Task: estimate the r2SCAN+rVV10 result for tetrakis(dimethylamido)hafnium adsorbed on a full inhibitor layer of trimethoxy(propyl)silane (bound by Si(nPr)(OMe)3 → SiC6H15O3* + ½ H2; 1.9 per nm²), less one molecule per cell, on bare Ru(0001) slab (surface cell area 1.57 nm²).
Answer: minimum interatomic distance between N of the adsorbed molecule and Ru of the substrate surface 2.20 Å, minimum interatomic distance between Hf of the adsorbed molecule and Ru of the substrate surface 2.94 Å, height of the precursor Hf atom above the topmost heavy atom of the undisturbed layer -2.5 Å and net Bader charge of the adsorbed molecule -0.01 e